Calculated properties

HNiOCl in P6₃mc, No. 186, (112̄0) facet, 6.6 Å film; PBEsol+DMFT; calculated band-gap energy: 4.81 eV
FeCoNi₂Pt₄ in I4/mmm, No. 139; HISS (remark: doubtful: the cell and its end members may not have kept one structure); energy relative to the composition-weighted average of FeCoPt₆ and FeCoNi₆ in their Fm3̄m forms: -124.7 meV atom⁻¹
IrNi₃Si₂ in Pmc2₁, No. 26, neutral iridium-site vacancy, 24-atom cell; vdW-DF3-opt1; density of states within about 0.4 eV of the Fermi energy: 0.321 states/eV per atom
Ta₁₇RuC₉ in R3m, No. 160; r2SCAN; density of states within about 0.4 eV of the Fermi energy: 0.317 states/eV per atom
MoCr in Fd3̄m, No. 227, (001) facet, 12.0 Å film; WC (remark: doubtful); magnetic moment: 0.40 μB/atom
Sr2ZnAl3 in Cm, La substituting for Sr (site 2 of 2), 1 in 8; r²SCAN+SOC (remark: doubtful: it includes the strain energy of another functional's geometry); substitution energy E_sub: -0.70 eV
calcium hafnium oxide (CaHfO₃) in Cmcm, No. 63, sodium-for-calcium substitution (4-fold site), 1 in 8; SevenNet-0 (machine-learned potential); substitution energy E_sub: 3.45 eV
ZrTiPd in P4/nmm, No. 129, tungsten-for-zirconium substitution, 1 in 8; PET-MAD-S 1.6 (machine-learned potential); substitution energy E_sub: 1.43 eV
TaVSi in Pnma, No. 62; r2SCAN; volume per atom: 14.5 Å³ per atom
β-NaFeO2-type magnesium silicon nitride, rhenium-for-magnesium substitution, 25% Re; HSE06; lattice parameter along the a axis: 5.213 Å; b lattice parameter: 6.641 Å; unit-cell parameter c: 4.921 Å; average distance from the dopant site to its 4 nearest neighbors: 2.196 Å; relative change in mean atomic volume: 0.735 %
La₃CoAl₃Sn₂ in P31m, No. 157, neutral cobalt on the lanthanum site, 27-atom cell; PBEsol; density of states within about 0.4 eV of the Fermi energy: 0.637 states/eV per atom; DOS spin polarization near E_F: -11.08 %; total spin moment m_s of the cell: 1.942 μ_B; highest spin moment of any atom: 1.478 μ_B
FrZnBi in P6̄m2, No. 187, (112̄0) facet, 9.4 Å film; HSE06; conduction band minimum below the vacuum level: 2.50 eV